Calculated properties

SbSc5Te5(20-1) surface (space group #12), Sc2Te3-terminated, with Sc3SbTe2 beneath
functional: r2SCAN+rVV10
E_vac − EF: 3.89 eV

ScRhTe (space group F-43m), (111) surface, ending in Te over Rh, from the bulk band edges
functional: HSE06
ionisation energy: 5.13 eV